First-principles data

[r²SCAN] amorphous InGaZnO4 (cooled at 270 K/ps), O atom (bonded to 3 Ga; 2.90 Å from the defect) at an O vacancy (charge 0; the missing O was bonded to 1 Ga and 2 Zn; nearest metals Ga at 1.5 Å, Zn at 1.7 Å, Zn at 1.9 Å, Ga at 2.7 Å and Ga at 2.7 Å) (remark: such values missed their lab check; a learned potential made the glass; includes a lasting rearrangement of the glass): quadrupole coupling C_Q of ¹⁷O = 6.64 MHz, field-gradient asymmetry η = 0.46